Cs$_{2}$LaLuS$_{4}$ (P-3m1), neutral missing lanthanum atom ($\mathrm{V_{La}}$), 32-atom cell / DFT-r2SCAN / net μ$_{spin}$ per cell: 3 μ_B / maximum atom-resolved spin moment: 0.441 μ_B
(110) CoHfNiZr surface (Amm2), 5.0 Å film / DFT-r2SCAN / workfunction: 3.95 eV